Compound	Space group	System	Theory	Result
cubic Ag1 Cu2 Sn1	Fm-3m	under biaxial strain of +1.5% in the (001) plane	MACE-MPA-0 (machine-learned potential)	energy relative to the unstrained cell -0.184 meV/atom; mean in-plane stress, positive in tension -0.084 GPa
C2 Sb1 V1	-	atomically thin sheet, +1.2% in-plane biaxial strain	GGA-PBE	energy relative to the unstrained cell 4.241 meV/atom; mean in-plane stress, positive in tension 2.535 N/m